Simulation summary

Q: What does r²SCAN+U give for CrSi2O5 [C2/m]?
A: The net moment is 0.00 μB/atom.

Q: What does r2SCAN meta-GGA give for GaZr₃N₅ [P2/m, monoclinic]?
A: The volume is 13.5 Å³/atom.

Q: What does r²SCAN+rVV10 give for GaMoSbSe5 [P1]?
A: The energy of formation is -0.55 eV/atom.

Task: estimate the r2SCAN meta-GGA result for the (1 1 4) face of Nb₂Tc [I4/mmm, tetragonal].
Answer: work function 3.76 eV